We ran r²SCAN on scandium indium gold oxide (Sc2InAuO6) [P-1] (remark: doubtful: two programs disagree under PBEsol) and found that its average electron effective mass is 2.23 m_e.

We ran GGA-PBEsol on Ba4P2IBr [P2/m] (remark: doubtful) and found that its average electron effective mass is 0.45 m_e.

When HfZrN2O [I4mm] is calculated with MS0 (remark: doubtful), the average electron effective mass is 0.35 m_e.

We ran r²SCAN on YTaO4 (yttrium tantalate) [I41/amd] and found that its average electron effective mass is 0.63 m_e.

When KH4WNS4 [I-4] is calculated with optPBE-vdW, the average electron effective mass is 1.03 m_e.

When cadmium magnesium sulfide (CdMg6S7) [R3m] is calculated with GGA-PBEsol, the average electron effective mass is 0.26 m_e.

We ran r²SCAN on calcium aluminum telluride (CaAl2Te4) [P4/nbm] and found that its average electron effective mass is 0.28 m_e.

When Li2MoOF5 [Cm] is calculated with r²SCAN (remark: doubtful), the average electron effective mass is 6.46 m_e.

We ran r²SCAN on beryllium gold tin sulfide (BeAu2SnS4) [I-4] and found that its average electron effective mass is 0.09 m_e.

We ran r²SCAN on scandium gallium indium nitride (Sc2Ga2InN5) [Immm] and found that its average electron effective mass is 0.55 m_e.

When Ti3Si5C8 [P3m1] is calculated with r²SCAN, the average electron effective mass is 0.51 m_e.

When strontium copper magnesium phosphide (Sr3Cu2Mg2P4) [P-3m1] is calculated with GGA-PBEsol (remark: doubtful: the gap is so narrow that the bands may be inverted), the average electron effective mass is 0.59 m_e.